DFT results

Task: estimate the r2SCAN+U+rVV10 result for Cs3Ti2Cl9 (P6_3/mmc, no. 194).
Answer: Cs 5p electron count per atom (filled states) 6.0, occupied Cs 5p band centre relative to the VBM -7.53 eV, Ti 3d electron count per atom (filled states) 2.4, Cl 3p electron count per atom (filled states) 5.6 and occupied Cl 3p band centre relative to the VBM -3.10 eV

Q: What does r2SCAN+rVV10 give for NaPbI3 (R3c)?
A: The Pb 6s electron count per atom (filled states) is 2.0, the occupied Pb 6s band centre relative to the VBM is -7.10 eV, the Pb 6p electron count per atom (filled states) is 1.6, the I 5p electron count per atom (filled states) is 5.4 and the occupied I 5p band centre relative to the VBM is -1.57 eV.

Task: estimate the DFT-r2SCAN result for BaSrLaBiO6 (P222).
Answer: Ba 5p electron count per atom (filled states) 5.9, occupied Ba 5p band centre relative to the VBM -10.74 eV, La 5d electron count per atom (filled states) 1.3, occupied La 5d band centre relative to the VBM -1.94 eV, La 4f electron count per atom (filled states) 0.3 and occupied La 4f band centre relative to the VBM -0.95 eV

Q: What does DFT-r2SCAN give for Pd6Cu5Sb (Cmmm, no. 65)?
A: The Pd 4d electron count per atom (filled states) is 9.4, the centre of gravity of the occupied Pd 4d states with respect to the Fermi energy is -3.04 eV, the Cu 3d electron count per atom (filled states) is 9.8, the centre of gravity of the occupied Cu 3d states with respect to the Fermi energy is -2.26 eV, the Sb 5s electron count per atom (filled states) is 1.5 and the centre of gravity of the occupied Sb 5s states with respect to the Fermi energy is -10.52 eV.

Task: estimate the DFT-r2SCAN result for YPdGe3 (Cmmm, no. 65).
Answer: Ge 4p electron count per atom (filled states) 2.8 and centre of gravity of the occupied Ge 4p states with respect to the Fermi energy -3.67 eV

Task: estimate the r2SCAN+U result for PbFeMo2O8 (C2/m, no. 12).
Answer: Pb 6s electron count per atom (filled states) 1.9, occupied Pb 6s band centre relative to the VBM -7.26 eV, Pb 6p electron count per atom (filled states) 0.7, occupied Pb 6p band centre relative to the VBM -5.22 eV, Fe 3d electron count per atom (filled states) 6.1 and occupied Fe 3d band centre relative to the VBM -3.52 eV

Task: estimate the r2SCAN+rVV10 result for C36H38 (P-1, no. 2).
Answer: C 2p electron count per atom (filled states) 3.1, occupied C 2p band centre relative to the VBM -5.04 eV, H 1s electron count per atom (filled states) 0.7 and occupied H 1s band centre relative to the VBM -5.27 eV

Q: What does DFT-r2SCAN give for Ti4AlN2 (Cmcm, no. 63)?
A: The Ti 3d electron count per atom (filled states) is 2.8, the centre of gravity of the occupied Ti 3d states with respect to the Fermi energy is -2.42 eV, the Al 3p electron count per atom (filled states) is 2.5, the centre of gravity of the occupied Al 3p states with respect to the Fermi energy is -2.56 eV, the N 2p electron count per atom (filled states) is 4.1 and the centre of gravity of the occupied N 2p states with respect to the Fermi energy is -5.24 eV.

Q: What does DFT-r2SCAN give for AgBiOTe (P4/nmm, no. 129)?
A: The Ag 4d electron count per atom (filled states) is 9.9, the occupied Ag 4d band centre relative to the VBM is -4.49 eV, the Bi 6s electron count per atom (filled states) is 1.9, the occupied Bi 6s band centre relative to the VBM is -10.53 eV, the Bi 6p electron count per atom (filled states) is 1.6 and the occupied Bi 6p band centre relative to the VBM is -4.82 eV.

Task: estimate the r2SCAN+rVV10 result for LiTl2LuBr6 (P21/c).
Answer: Br 4p electron count per atom (filled states) 5.4 and occupied Br 4p band centre relative to the VBM -1.70 eV

Q: What does DFT-r2SCAN give for SrMg2Ag4Zn (R-3m, no. 166)?
A: The Ag 4d electron count per atom (filled states) is 9.9, the centre of gravity of the occupied Ag 4d states with respect to the Fermi energy is -5.23 eV, the Zn 3d electron count per atom (filled states) is 10 and the centre of gravity of the occupied Zn 3d states with respect to the Fermi energy is -7.68 eV.

Task: estimate the r2SCAN+U result for CuCo5O8 (R-3m, no. 166).
Answer: Cu 3d electron count per atom (filled states) 8.9, occupied Cu 3d band centre relative to the VBM -3.69 eV, Co 3d electron count per atom (filled states) 7.2, occupied Co 3d band centre relative to the VBM -2.58 eV, O 2p electron count per atom (filled states) 5.1 and occupied O 2p band centre relative to the VBM -4.01 eV